Relaxed structures from a DFT study of Be on Ga's site at the threading mixed (a+c) dislocation in GaN (P63mc)

They can include metastable forms and reference structures, such as a clean host or a free molecule. Learned potentials proposed many of the starting structures, and made any amorphous part.

The defect in the dipole's cell (BeGa335N336, charge -1), relaxed in r2SCAN:
672
Lattice="19.2073 -19.3712 2.4399 18.9034 19.3712 -3.2153 0 0 10.3674" pbc="T T T"
N 16.945 12.005 -1.891
N 15.461 14.875 -1.865
N 21.707 9.216 -1.78
N 20.162 11.99 -1.769
N 23.331 11.997 -1.797
N 18.715 14.779 -1.679
Ga 13.676 10.176 -1.578
N 21.912 14.766 -1.643
Ga 28.044 7.446 -1.498
Ga 26.448 10.162 -1.369
Ga 15.322 12.98 -1.367
N 20.624 17.541 -1.435
N 17.456 17.593 -1.438
Ga 16.886 10.132 -1.296
Ga 24.915 7.423 -1.198
Ga 20.108 10.14 -1.159
Ga 23.295 10.16 -1.182
Ga 18.559 12.911 -1.15
Ga 24.931 12.916 -1.187
Ga 26.632 4.709 -1.117
Ga 18.547 7.356 -1.149
Ga 21.758 7.39 -1.087
Ga 21.764 12.911 -1.098
Ga 17.138 15.719 -1.031
Ga 20.342 4.614 -0.913
Ga 23.52 4.645 -0.934
Ga 20.343 15.676 -0.949
Ga 28.617 2.068 -0.783
Ga 25.477 1.904 -0.685
Ga 19.077 18.457 -0.71
Ga 35.349 1.015 -0.608
Ga 32.207 1.287 -0.604
Ga 19.15 1.823 -0.621
Ga 22.315 1.863 -0.627
Ga 30.405 -0.56 -0.474
Ga 21.072 -0.927 -0.291
Ga 24.242 -0.894 -0.318
Ga 27.401 -0.821 -0.329
N 7.077 4.637 -0.282
N 32.569 4.799 -0.35
Ga 12.85 0.538 -0.126
Ga 34.173 3.804 -0.09
N 10.35 4.571 -0.118
N 8.858 7.389 -0.069
Ga 26.222 -3.638 0.02
Ga 9.879 0.838 0.029
Ga 6.727 0.909 0.038
N 31.285 -4.401 0.076
Ga 3.56 0.917 0.052
N 10.519 10.198 0.083
Ga 29.498 -3.56 0.221
N 12.117 7.319 0.208
Ga 16.794 -3.797 0.323
Ga 5.441 3.693 0.264
Ga 8.651 3.661 0.328
N 29.567 4.792 0.286
N 13.714 4.406 0.396
N 27.984 7.468 0.442
N 13.72 10.179 0.397
Ga 7.209 6.466 0.451
Ga 11.925 3.575 0.552
Ga 10.428 6.411 0.632
N 15.329 7.282 0.579
N 26.405 10.183 0.576
N 15.369 12.976 0.602
Ga 31.271 -6.283 0.691
N 12.2 -4.77 0.729
Ga 31.203 4.066 0.744
N 24.895 7.417 0.749
N 16.914 10.126 0.671
Ga 15.397 -6.584 0.841
N 26.604 4.687 0.826
N 18.566 7.332 0.815
Ga 12.082 9.207 0.848
N 20.112 10.138 0.799
N 23.277 10.167 0.769
N 18.567 12.924 0.812
N 24.891 12.946 0.762
N 10.639 -7.435 0.889
N 17.134 4.503 0.925
Ga 29.611 6.599 0.898
N 21.762 7.376 0.867
N 21.745 12.93 0.856
N 17.135 15.747 0.93
N 33.521 -1.527 0.965
N 20.369 4.581 1.048
N 23.532 4.621 1.018
Ga 13.673 6.289 1.007
Ga 13.692 12.065 1.037
N 20.319 15.708 1.009
Ga 13.842 -9.266 1.082
Ga 33.143 -3.421 1.131
Ga 28.016 9.272 1.067
N 7.545 -7.387 1.236
Ga 13.843 -4.062 1.19
N 28.659 2.004 1.17
Ga 15.273 9.18 1.17
N 19.041 18.501 1.246
Ga 12.272 -6.583 1.339
N 9.22 -4.665 1.267
N 32.227 1.391 1.341
N 19.177 1.778 1.339
N 22.344 1.831 1.331
N 25.508 1.871 1.274
Ga 26.505 6.529 1.322
Ga 24.876 9.249 1.342
Ga 16.921 11.993 1.323
Ga 15.44 14.817 1.335
N 35.366 1.07 1.355
N 16.017 1.631 1.354
Ga 28.207 3.831 1.42
Ga 16.952 6.402 1.396
Ga 18.504 9.205 1.391
Ga 21.711 9.229 1.45
Ga 23.332 11.994 1.436
Ga 10.689 -9.239 1.506
N 6.152 -4.607 1.492
N 30.322 -0.533 1.456
Ga 20.19 6.453 1.545
Ga 23.373 6.479 1.521
Ga 20.145 11.984 1.456
Ga 18.686 14.756 1.545
N 11.2 -1.986 1.564
N 24.259 -0.928 1.638
N 27.399 -0.86 1.622
Ga 15.617 3.506 1.59
Ga 21.891 14.75 1.586
N 8.053 -1.851 1.682
N 14.766 -1.368 1.707
N 17.91 -1.059 1.727
N 21.093 -0.967 1.667
Ga 18.819 3.652 1.745
Ga 25.148 3.73 1.69
Ga 9.158 -6.504 1.781
N 4.889 -1.832 1.756
Ga 35.158 -0.82 1.762
N 12.834 0.566 1.804
Ga 22.006 3.697 1.772
N 34.145 3.89 1.844
Ga 17.422 17.546 1.793
Ga 20.593 17.515 1.795
Ga 10.825 -3.823 1.85
N 23.037 -3.713 1.947
Ga 32.145 -0.55 1.907
N 19.877 -3.749 2.025
N 26.246 -3.677 1.981
N 3.591 0.943 2.008
N 6.754 0.937 1.993
N 9.895 0.879 1.981
Ga 27.172 1.026 1.996
Ga 30.359 1.451 2.049
N 23.069 -14.724 2.127
Ga 7.758 -3.71 2.132
Ga 17.678 0.829 2.107
Ga 20.818 0.909 2.082
Ga 23.984 0.947 2.051
N 19.905 -14.71 2.202
N 21.624 -6.485 2.193
N 24.816 -6.46 2.169
Ga 4.618 -3.691 2.248
N 29.517 -3.565 2.176
Ga 33.849 2.035 2.156
N 5.467 3.717 2.222
N 21.632 -11.975 2.276
N 24.827 -11.971 2.252
N 23.269 -9.224 2.262
N 26.485 -9.202 2.314
N 28.055 -6.405 2.309
N 16.772 -3.881 2.26
Ga 14.656 0.575 2.251
N 8.683 3.695 2.291
N 16.788 -14.639 2.404
N 18.478 -11.958 2.444
N 20.094 -9.241 2.367
N 18.474 -6.534 2.38
Ga 19.565 -1.883 2.443
Ga 22.732 -1.84 2.387
Ga 25.904 -1.794 2.381
Ga 29.082 -1.671 2.366
Ga 12.879 -1.402 2.407
Ga 9.701 -1.006 2.384
Ga 6.513 -0.933 2.448
N 7.229 6.482 2.411
Ga 19.6 -18.449 2.533
Ga 16.397 -2.034 2.536
Ga 3.337 -0.924 2.486
N 11.957 3.592 2.51
N 16.937 -9.249 2.63
N 31.072 3.782 2.563
N 10.462 6.425 2.599
Ga 21.474 -15.683 2.731
N 31.336 -6.3 2.667
Ga 21.498 -4.62 2.693
Ga 24.677 -4.584 2.665
Ga 11.562 1.697 2.712
Ga 2.041 1.848 2.738
Ga 5.207 1.848 2.711
Ga 8.381 1.814 2.723
N 15.336 -11.925 2.77
Ga 23.24 -7.37 2.845
N 15.338 -6.556 2.779
Ga 27.936 -4.501 2.784
N 29.544 6.544 2.837
N 12.116 9.192 2.821
Ga 18.342 -15.662 2.854
Ga 23.223 -12.908 2.856
Ga 21.698 -10.15 2.943
Ga 24.875 -10.127 2.91
Ga 26.445 -7.329 2.892
Ga 18.392 -4.68 2.864
Ga 7.096 4.61 2.94
Ga 32.675 4.701 2.9
Ga 20.064 -12.912 2.952
Ga 28.084 -10.116 3.027
N 13.784 -9.234 3.022
Ga 20.09 -7.406 2.957
N 13.725 -3.779 3.008
N 13.736 6.294 2.985
N 27.967 9.245 3.008
N 13.717 12.063 3.01
Ga 18.553 -10.156 3.129
Ga 29.682 -7.274 3.116
N 33.113 -3.495 3.118
Ga 10.357 4.529 3.095
Ga 8.848 7.374 3.147
N 15.307 9.169 3.142
Ga 16.941 -12.874 3.195
N 12.202 -11.889 3.216
Ga 16.968 -7.434 3.243
N 12.211 -6.526 3.279
Ga 15.317 -4.717 3.334
Ga 31.364 -4.411 3.286
N 26.448 6.486 3.267
N 24.848 9.232 3.29
Ga 10.485 10.187 3.294
N 16.955 11.99 3.289
N 15.5 14.831 3.29
N 10.633 -9.204 3.448
N 28.104 3.74 3.36
N 16.981 6.377 3.363
Ga 12.08 7.298 3.418
N 18.524 9.193 3.353
N 21.708 9.216 3.404
N 20.164 11.988 3.414
N 23.332 11.997 3.387
Ga 15.413 -10.136 3.461
N 15.545 3.518 3.525
Ga 29.703 4.747 3.534
N 20.182 6.425 3.503
N 23.339 6.447 3.473
N 18.719 14.777 3.509
N 21.913 14.766 3.541
Ga 13.83 -12.795 3.616
N 25.077 3.676 3.637
Ga 13.761 4.42 3.636
Ga 13.677 10.17 3.61
Ga 13.837 -7.441 3.678
N 9.1 -6.463 3.725
N 35.117 -0.792 3.709
N 18.774 3.62 3.703
N 21.954 3.653 3.726
Ga 28.042 7.449 3.686
N 10.732 -3.74 3.786
N 32.103 -0.553 3.838
Ga 15.297 7.294 3.79
Ga 26.447 10.163 3.815
Ga 15.339 12.96 3.835
N 20.619 17.541 3.752
N 17.435 17.588 3.757
Ga 12.262 -10.104 3.881
Ga 16.891 10.124 3.89
Ga 12.347 -4.726 3.975
N 20.761 0.86 4.035
N 23.917 0.893 4.007
N 27.098 0.968 3.957
N 30.302 1.347 3.993
Ga 18.548 7.353 4.035
Ga 24.914 7.423 3.987
Ga 20.109 10.138 4.026
Ga 23.295 10.16 4.002
Ga 18.561 12.907 4.036
Ga 24.931 12.916 3.997
Ga 10.703 -7.415 4.133
N 7.695 -3.661 4.078
N 17.628 0.788 4.057
N 33.848 2.103 4.105
Ga 17.089 4.557 4.138
Ga 26.628 4.712 4.069
Ga 21.758 7.39 4.097
Ga 21.765 12.911 4.086
N 4.574 -3.653 4.201
Ga 33.48 -1.718 4.233
N 14.62 0.548 4.184
Ga 17.127 15.706 4.159
Ga 20.342 15.675 4.237
N 22.677 -1.891 4.342
N 25.849 -1.851 4.337
N 29.001 -1.761 4.323
N 12.825 -1.328 4.343
N 9.644 -0.955 4.344
Ga 20.342 4.613 4.271
Ga 23.519 4.645 4.25
N 19.512 -1.936 4.398
N 3.293 -0.882 4.441
N 6.459 -0.887 4.405
Ga 28.605 2.079 4.407
N 19.629 -18.411 4.491
Ga 7.57 -7.387 4.477
Ga 9.249 -4.691 4.51
N 16.393 -2.112 4.487
Ga 25.474 1.906 4.498
Ga 19.062 18.452 4.478
N 21.445 -4.661 4.645
N 24.642 -4.621 4.625
Ga 35.339 0.976 4.59
Ga 32.22 1.256 4.614
Ga 15.992 1.711 4.576
Ga 19.15 1.823 4.563
Ga 22.314 1.863 4.556
N 21.494 -15.657 4.684
Ga 6.144 -4.623 4.728
Ga 30.355 -0.533 4.735
N 11.499 1.778 4.67
N 1.997 1.891 4.692
N 5.166 1.888 4.666
N 8.343 1.861 4.679
N 18.348 -15.626 4.804
N 23.231 -12.891 4.81
N 23.216 -7.387 4.799
N 18.315 -4.736 4.809
N 27.912 -4.556 4.751
Ga 11.148 -2.072 4.797
N 32.572 4.791 4.835
N 20.057 -12.894 4.901
N 21.681 -10.148 4.894
N 24.876 -10.126 4.867
N 20.044 -7.425 4.904
N 26.44 -7.35 4.855
Ga 8.021 -1.885 4.908
Ga 14.737 -1.284 4.944
Ga 17.891 -0.996 4.948
Ga 21.07 -0.927 4.893
Ga 24.237 -0.894 4.867
Ga 27.385 -0.819 4.856
N 7.076 4.634 4.902
N 28.102 -10.123 4.992
Ga 4.859 -1.855 4.985
N 16.912 -12.848 5.136
N 18.518 -10.153 5.073
N 29.704 -7.304 5.087
Ga 12.851 0.537 5.057
Ga 34.174 3.79 5.089
N 10.35 4.568 5.066
N 8.854 7.381 5.113
N 16.9 -7.463 5.186
N 31.298 -4.409 5.231
Ga 23.016 -3.679 5.174
Ga 26.22 -3.639 5.204
Ga 9.88 0.838 5.213
Ga 3.563 0.918 5.236
Ga 6.728 0.909 5.222
Ga 18.096 -17.49 5.264
N 15.201 -4.807 5.272
Ga 19.866 -3.709 5.258
N 10.507 10.173 5.264
Ga 23.104 -14.752 5.356
Ga 19.956 -14.749 5.438
N 15.358 -10.149 5.402
Ga 21.625 -6.459 5.425
Ga 24.801 -6.433 5.395
Ga 29.496 -3.571 5.405
Ga 5.44 3.692 5.448
N 12.117 7.313 5.392
Ga 21.662 -11.988 5.509
Ga 24.837 -11.98 5.477
Ga 23.276 -9.215 5.492
Ga 26.472 -9.196 5.536
Ga 28.021 -6.386 5.527
Ga 16.794 -3.797 5.506
Ga 8.651 3.66 5.512
N 29.563 4.791 5.472
Ga 16.862 -14.695 5.646
N 13.765 -12.827 5.556
Ga 20.121 -9.234 5.603
N 13.764 -7.474 5.619
Ga 18.497 -6.506 5.62
N 13.715 4.403 5.58
Ga 7.206 6.461 5.635
N 27.984 7.467 5.626
N 13.717 10.166 5.581
Ga 18.529 -11.979 5.684
Ga 11.925 3.573 5.736
N 12.201 -10.13 5.821
Ga 10.426 6.408 5.815
N 15.329 7.278 5.763
N 26.405 10.183 5.76
N 15.377 12.949 5.798
Ga 16.985 -9.26 5.872
Ga 31.266 -6.299 5.876
N 12.2 -4.769 5.913
Ga 31.199 4.064 5.924
N 24.896 7.415 5.933
N 16.918 10.117 5.856
N 24.89 12.946 5.946
Ga 15.403 -11.963 6.011
Ga 15.396 -6.583 6.024
N 26.608 4.681 6.012
N 18.568 7.329 6
Ga 12.079 9.2 6.032
N 20.113 10.139 5.983
N 23.277 10.168 5.952
N 18.564 12.925 5.996
N 21.744 12.931 6.04
N 10.639 -7.434 6.072
N 17.134 4.501 6.109
Ga 29.609 6.598 6.083
N 21.762 7.375 6.051
N 17.095 15.746 6.12
N 33.496 -1.689 6.185
N 20.37 4.58 6.232
N 23.533 4.62 6.202
Ga 13.673 6.287 6.19
Ga 13.685 12.06 6.211
N 20.307 15.708 6.194
Ga 13.842 -9.265 6.266
Ga 28.016 9.271 6.251
N 7.545 -7.386 6.42
Ga 13.843 -4.06 6.374
Ga 33.1 -3.599 6.354
N 28.666 1.987 6.359
Ga 15.273 9.177 6.353
N 19.012 18.5 6.431
Ga 12.271 -11.928 6.46
Ga 12.272 -6.582 6.523
N 9.22 -4.665 6.451
N 35.357 1.023 6.546
N 32.25 1.308 6.548
N 16.017 1.631 6.538
N 19.177 1.777 6.523
N 22.344 1.83 6.514
N 25.51 1.868 6.458
Ga 26.507 6.526 6.506
Ga 24.876 9.249 6.526
Ga 16.919 11.989 6.507
Ga 15.363 14.842 6.515
Ga 28.212 3.82 6.608
Ga 16.953 6.401 6.58
Ga 18.505 9.203 6.575
Ga 21.711 9.229 6.633
Ga 20.143 11.987 6.639
Ga 23.33 11.995 6.62
Ga 10.688 -9.238 6.69
N 6.152 -4.606 6.676
N 11.199 -1.986 6.748
N 30.353 -0.585 6.667
Ga 20.191 6.451 6.729
Ga 23.374 6.479 6.705
Ga 18.661 14.764 6.723
N 24.259 -0.93 6.822
N 27.399 -0.866 6.807
Ga 15.615 3.505 6.773
Ga 21.883 14.752 6.769
N 8.052 -1.851 6.866
N 4.888 -1.831 6.941
N 14.765 -1.368 6.891
N 17.91 -1.06 6.911
N 21.092 -0.967 6.851
Ga 18.819 3.651 6.928
Ga 25.149 3.727 6.874
Ga 9.158 -6.503 6.965
Ga 10.825 -3.823 7.034
Ga 35.1 -0.872 6.998
N 12.834 0.566 6.987
Ga 22.007 3.696 6.956
N 34.149 3.873 7.02
Ga 20.572 17.517 6.975
Ga 17.357 17.56 6.972
N 23.034 -3.714 7.13
N 18.048 -17.446 7.218
N 19.876 -3.75 7.209
N 26.238 -3.682 7.165
Ga 32.174 -0.667 7.184
N 3.59 0.943 7.192
N 6.754 0.937 7.176
N 9.895 0.879 7.165
Ga 23.985 0.946 7.236
Ga 27.174 1.019 7.184
Ga 30.377 1.399 7.219
N 23.069 -14.725 7.311
Ga 7.758 -3.709 7.316
N 29.497 -3.595 7.348
Ga 17.678 0.828 7.291
Ga 20.818 0.909 7.266
Ga 33.85 2.015 7.339
N 19.903 -14.714 7.387
N 24.825 -11.973 7.435
N 23.267 -9.226 7.446
N 21.622 -6.486 7.376
N 24.811 -6.463 7.352
N 16.771 -3.882 7.444
Ga 4.618 -3.691 7.433
Ga 14.656 0.575 7.434
N 5.466 3.717 7.406
N 21.63 -11.977 7.46
N 26.48 -9.209 7.497
N 28.042 -6.42 7.492
N 8.682 3.695 7.475
N 16.787 -14.645 7.587
N 18.476 -11.961 7.629
N 20.093 -9.242 7.55
N 18.473 -6.535 7.563
Ga 19.565 -1.883 7.627
Ga 22.731 -1.841 7.571
Ga 25.903 -1.798 7.566
Ga 29.075 -1.703 7.552
Ga 12.878 -1.401 7.591
Ga 9.7 -1.005 7.568
Ga 6.511 -0.933 7.633
N 7.228 6.483 7.595
Ga 19.605 -18.449 7.719
Ga 16.396 -2.034 7.72
Ga 3.333 -0.925 7.671
N 11.957 3.592 7.694
N 31.083 3.772 7.74
N 16.937 -9.25 7.814
N 31.29 -6.369 7.845
Ga 24.671 -4.587 7.849
N 10.462 6.426 7.782
Ga 21.474 -15.684 7.915
Ga 21.495 -4.621 7.877
Ga 11.561 1.697 7.896
Ga 2.039 1.846 7.923
Ga 5.207 1.848 7.895
Ga 8.381 1.815 7.906
Ga 18.339 -15.671 8.038
Ga 23.221 -12.91 8.04
N 15.336 -11.928 7.953
Ga 23.236 -7.372 8.029
N 15.338 -6.557 7.963
Ga 18.391 -4.68 8.048
Ga 27.924 -4.516 7.966
N 29.547 6.539 8.022
N 12.114 9.193 8.005
Ga 20.063 -12.915 8.136
Ga 21.696 -10.152 8.127
Ga 24.871 -10.13 8.094
Ga 20.089 -7.407 8.141
Ga 26.435 -7.336 8.076
Ga 7.096 4.61 8.124
Ga 32.683 4.693 8.08
Ga 28.076 -10.129 8.211
N 13.785 -9.236 8.206
N 13.725 -3.779 8.192
N 33.012 -3.752 8.198
N 13.736 6.295 8.169
N 27.968 9.243 8.192
N 13.711 12.068 8.19
Ga 18.552 -10.158 8.313
Ga 29.659 -7.309 8.302
Ga 10.357 4.53 8.279
Ga 8.848 7.375 8.332
N 15.305 9.172 8.326
Ga 16.94 -12.879 8.379
N 12.203 -11.892 8.4
Ga 16.968 -7.435 8.427
N 12.211 -6.526 8.463
Ga 15.317 -4.718 8.518
Ga 31.331 -4.488 8.484
N 28.11 3.735 8.545
N 16.98 6.379 8.547
N 26.45 6.484 8.45
N 18.521 9.198 8.538
N 24.849 9.232 8.473
Ga 10.486 10.191 8.48
Ga 15.413 -10.138 8.644
N 10.634 -9.206 8.632
Ga 12.079 7.3 8.601
N 15.544 3.518 8.708
Ga 29.712 4.74 8.715
N 20.181 6.427 8.687
N 23.339 6.446 8.656
Ga 13.832 -12.799 8.8
N 25.079 3.675 8.821
Ga 13.761 4.421 8.82
Ga 13.837 -7.442 8.862
N 9.1 -6.463 8.908
N 18.774 3.62 8.887
N 21.954 3.653 8.91
N 10.731 -3.74 8.97
N 35.034 -0.764 8.96
Ga 15.296 7.296 8.973
Ga 12.263 -10.106 9.065
N 32.211 -0.583 9.104
N 27.102 0.964 9.143
Ga 12.346 -4.727 9.158
N 17.628 0.788 9.24
N 20.762 0.86 9.219
N 23.919 0.893 9.191
N 30.303 1.32 9.154
Ga 10.703 -7.416 9.316
N 7.694 -3.661 9.262
N 33.847 2.132 9.287
Ga 17.089 4.557 9.321
N 4.569 -3.653 9.385
N 14.62 0.548 9.368
N 22.68 -1.891 9.526
N 25.857 -1.849 9.522
N 29.018 -1.77 9.507
N 12.825 -1.327 9.527
N 9.642 -0.955 9.528
N 19.513 -1.936 9.582
N 3.282 -0.882 9.626
N 6.455 -0.887 9.589
N 19.629 -18.416 9.674
Ga 7.57 -7.386 9.661
Ga 9.248 -4.691 9.694
N 16.394 -2.111 9.671
Be 33.573 -1.176 9.703
N 21.445 -4.661 9.829
N 24.642 -4.62 9.809
Ga 15.992 1.711 9.759
N 21.493 -15.659 9.868
Ga 6.141 -4.622 9.911
N 27.914 -4.555 9.938
N 11.499 1.778 9.854
N 1.995 1.891 9.877
N 5.165 1.889 9.85
N 8.342 1.862 9.863
N 18.345 -15.636 9.985
N 23.23 -12.892 9.994
N 23.216 -7.387 9.983
N 26.44 -7.35 10.04
N 18.315 -4.736 9.993
Ga 11.147 -2.072 9.981
N 20.056 -12.897 10.085
N 21.681 -10.149 10.078
N 24.876 -10.126 10.052
N 20.044 -7.425 10.088
Ga 8.018 -1.885 10.092
Ga 14.737 -1.284 10.128
Ga 17.891 -0.996 10.132
N 28.102 -10.123 10.177
Ga 4.852 -1.854 10.168
N 16.912 -12.853 10.319
N 18.517 -10.155 10.257
N 29.702 -7.304 10.279
Ga 18.089 -17.504 10.44
N 16.9 -7.464 10.37
Ga 19.866 -3.709 10.442
Ga 23.017 -3.678 10.358
Ga 23.103 -14.753 10.54
N 15.201 -4.808 10.456
Ga 19.953 -14.753 10.62
N 15.359 -10.151 10.585
Ga 21.625 -6.459 10.609
Ga 24.802 -6.433 10.579
N 13.769 -12.832 10.739
Ga 21.661 -11.989 10.693
Ga 24.837 -11.98 10.662
Ga 23.276 -9.215 10.676
Ga 26.472 -9.195 10.72
Ga 28.022 -6.384 10.711
Ga 16.861 -14.703 10.828
Ga 20.121 -9.235 10.787
N 13.764 -7.475 10.802
Ga 18.497 -6.506 10.804
Ga 18.528 -11.982 10.867
N 12.202 -10.133 11.004
Ga 16.985 -9.261 11.055
Ga 15.404 -11.965 11.195
Ga 12.274 -11.932 11.643
N 18.057 -17.429 12.394
